Simulation summary

Sc8As4S3 (space group C2/m)
functional: DFT-r2SCAN
resistivity at 300 K of a square wire 8 nm wide in r2SCAN, with any correction for spin-orbit coupling: 66.6 μΩ cm
Drude lifetime of the electrons at 300 K: 12.5 fs
phonon-limited resistivity at 77 K by Ziman's formula in r2SCAN, with any correction for spin-orbit coupling: 4.98 μΩ cm
plasma energy in r2SCAN: 2.95 eV
rise of the phonon-limited resistivity with temperature at 300 K in r2SCAN, with any correction for spin-orbit coupling: 0.384 % per K
ratio of the highest to the lowest resistivity by direction in r2SCAN, with any correction for spin-orbit coupling: 1.10

Ti3ZnO (space group Cmcm)
functional: DFT-r2SCAN
resistivity at 300 K of a square wire 8 nm wide in r2SCAN, with any correction for spin-orbit coupling: 27.4 μΩ cm
Drude lifetime of the electrons at 300 K in r2SCAN, with any correction for spin-orbit coupling: 9.6 fs
phonon-limited resistivity at 77 K by Ziman's formula in r2SCAN, with any correction for spin-orbit coupling: 4.87 μΩ cm
plasma energy in r2SCAN, with any correction for spin-orbit coupling: 3.37 eV
rise of the phonon-limited resistivity with temperature at 300 K: 0.395 % per K
ratio of the highest to the lowest resistivity by direction in r2SCAN, with any correction for spin-orbit coupling: 4.82

211 MAX phase vanadium aluminium carbide
functional: DFT-r2SCAN
resistivity at 300 K of a square wire 8 nm wide in r2SCAN, with any correction for spin-orbit coupling: 22.0 μΩ cm
Drude lifetime of the electrons at 300 K: 15.6 fs
phonon-limited resistivity at 77 K by Ziman's formula in r2SCAN, with any correction for spin-orbit coupling: 1.08 μΩ cm
plasma energy in r2SCAN: 4.11 eV
rise of the phonon-limited resistivity with temperature at 300 K in r2SCAN, with any correction for spin-orbit coupling: 0.458 % per K
ratio of the highest to the lowest resistivity by direction in r2SCAN, with any correction for spin-orbit coupling: 4.44

Zr2N (space group P4_2/mnm)
functional: DFT-r2SCAN
resistivity at 300 K of a square wire 8 nm wide in r2SCAN, with any correction for spin-orbit coupling: 22.3 μΩ cm
Drude lifetime of the electrons at 300 K: 11.3 fs
phonon-limited resistivity at 77 K by Ziman's formula in r2SCAN, with any correction for spin-orbit coupling: 2.68 μΩ cm
plasma energy in r2SCAN: 3.98 eV
rise of the phonon-limited resistivity with temperature at 300 K in r2SCAN, with any correction for spin-orbit coupling: 0.420 % per K
ratio of the highest to the lowest resistivity by direction in r2SCAN, with any correction for spin-orbit coupling: 2.81

Ti6Si2B (space group P-62m)
functional: DFT-r2SCAN
resistivity at 300 K of a square wire 8 nm wide in r2SCAN, with any correction for spin-orbit coupling: 18.7 μΩ cm
Drude lifetime of the electrons at 300 K in r2SCAN, with any correction for spin-orbit coupling: 19.6 fs
phonon-limited resistivity at 77 K by Ziman's formula in r2SCAN, with any correction for spin-orbit coupling: 2.29 μΩ cm
plasma energy in r2SCAN, with any correction for spin-orbit coupling: 2.99 eV
rise of the phonon-limited resistivity with temperature at 300 K in r2SCAN, with any correction for spin-orbit coupling: 0.415 % per K
ratio of the highest to the lowest resistivity by direction in r2SCAN, with any correction for spin-orbit coupling: 4.97

L12 Cu3Ag (space group Pm-3m)
functional: DFT-r2SCAN
resistivity at 300 K of a square wire 8 nm wide in r2SCAN, with any correction for spin-orbit coupling: 11.7 μΩ cm
Drude lifetime of the electrons at 300 K: 26.7 fs
phonon-limited resistivity at 77 K by Ziman's formula in r2SCAN, with any correction for spin-orbit coupling: 0.43 μΩ cm
plasma energy in r2SCAN: 8.53 eV
rise of the phonon-limited resistivity with temperature at 300 K in r2SCAN, with any correction for spin-orbit coupling: 0.356 % per K
ratio of the highest to the lowest resistivity by direction in r2SCAN, with any correction for spin-orbit coupling: 1.00

Zr2Ga (space group I4/mcm)
functional: DFT-r2SCAN
resistivity at 300 K of a square wire 8 nm wide in r2SCAN, with any correction for spin-orbit coupling: 32.8 μΩ cm
Drude lifetime of the electrons at 300 K in r2SCAN, with any correction for spin-orbit coupling: 7.5 fs
phonon-limited resistivity at 77 K by Ziman's formula in r2SCAN, with any correction for spin-orbit coupling: 6.42 μΩ cm
plasma energy in r2SCAN, with any correction for spin-orbit coupling: 4.10 eV
rise of the phonon-limited resistivity with temperature at 300 K in r2SCAN, with any correction for spin-orbit coupling: 0.357 % per K
ratio of the highest to the lowest resistivity by direction: 1.90

Mg2RuSi (space group P6_3/mmc), spin-orbit: if heavy
functional: DFT-r2SCAN
resistivity at 300 K of a square wire 8 nm wide in r2SCAN, with any correction for spin-orbit coupling: 40.4 μΩ cm